Computed values

## Tl4SSe in C2/m, (010) surface, 4.4 Å film
vdW-DF2 results
ionization potential: 4.7 eV

## GeTe in P212121, sheet, 1 layer
r2SCAN+rVV10 results
ionization potential: 4.9 eV

## ZnHfN2 in R-3m, (11-20)-oriented surface, 13.2 Å film
r2SCAN results
ionization potential: 4.4 eV

## SrI2 in Pbca, (0 1 0)-oriented surface, 7.6 Å film
HSE06 results
ionization potential: 7.1 eV

## ScTeI in Pmmn, sheet, 3 layers
r2SCAN+D3(BJ) results
ionization potential: 5.5 eV

## Cd3Zn2SeTe4 in R3m, (11-20) surface, 4.4 Å film
HSE06 results
ionization potential: 6.0 eV

## ordered Cs0.5Rb0.5LaO2 in P-6m2, (11-20)-oriented surface, 3.7 Å film
r2SCAN results
ionization potential: 3.1 eV

## Ge5SSe3Te in R3m, (11-20) surface, 5.9 Å film
LDA results
ionization potential: 5.3 eV

## CrCl3, nanosheet
LDA results
ionization potential: 6.4 eV

## fluorite NpO2, (1 1 0)-oriented surface, 3.8 Å film
r2SCAN results
ionization potential: 3.5 eV

## Mg3BN3 in P63/m, (0001) surface, 8.9 Å film
r2SCAN results
ionization potential: 5.0 eV

## Ag2GeTe3 in Cmc2_1, (0 1 0)-oriented surface, 11.4 Å film
r2SCAN results
ionization potential: 5.2 eV